Calculated properties

We ran r2SCAN on FeTi$_{2}$B$_{2}$ (space group Cmmm) and found that its ρ is 5.52 g/cm3, its energy relative to the most stable decomposition products is 34 meV per atom, its cohesive energy is 6.01 eV atom⁻¹ and its density of states at the Fermi level is 0.43 per eV per atom. We ran r²SCAN+rVV10 on Ra$_{2}$Fr$_{3}$SbBr$_{4}$ (space group R-3m) and found that its ρ is 5.40 g/cm3 and its energy relative to the most stable decomposition products is 40 meV per atom.